formula, space group, theory, result
lanthanum bismuth scandium oxide LaBi2ScO6, "Pc, No. 7", r2SCAN+rVV10, E_f -2.55 eV/atom
intermetallic Ta6NbBi, "Pm-3, No. 200", r²SCAN, calculated energy band gap 0.00 eV
IrLi2TeSe5, "P-1, No. 2", HSE, calculated energy band gap 0.00 eV
potassium silver nickel telluride K4Ag3NiTe4, "P-42m, No. 111", r²SCAN, volume per atom 29.6 Å3/atom